Computed values

Ti5Ru4Rh (P4/mmm)
functional: r2SCAN
abs. cross section per particle volume (small sphere in water, 400–700 nm): 7.0 μm²/μm³
abs. cross section per particle volume (small sphere in water, 700–1350 nm): 3.7 μm²/μm³